{"compound": "HfAu9", "space_group": "C2/m", "method": "r2SCAN", "shear modulus [GPa]": 29.2, "Young's modulus [GPa]": 82.4, "Poisson ratio": 0.41, "density [g/cm³]": 18.3, "hydrostatic bulk modulus [GPa]": 155, "universal anisotropy index": 0.85}
{"compound": "RhAsP", "space_group": "P21", "method": "r2SCAN", "shear modulus [GPa]": 104, "Young's modulus [GPa]": 257, "Poisson ratio": 0.24, "density [g/cm³]": 7.11, "hydrostatic bulk modulus [GPa]": 161, "universal anisotropy index": 0.56}
{"compound": "manganese silicide (Mn5Si2)", "space_group": "P41212", "method": "r2SCAN", "shear modulus [GPa]": 77.1, "Young's modulus [GPa]": 181, "Poisson ratio": 0.18, "density [g/cm³]": 6.14, "hydrostatic bulk modulus [GPa]": 93.4, "universal anisotropy index": 0.08, "observed": "density 6.353 g/cm³ (low-temperature, Mn5Si2 type)"}
{"compound": "scandium tin oxide (Sc6Sn2O)", "space_group": "P-3m1", "method": "r2SCAN", "shear modulus [GPa]": 49.3, "Young's modulus [GPa]": 124, "Poisson ratio": 0.26, "density [g/cm³]": 4.84, "hydrostatic bulk modulus [GPa]": 85.1, "universal anisotropy index": 0.10}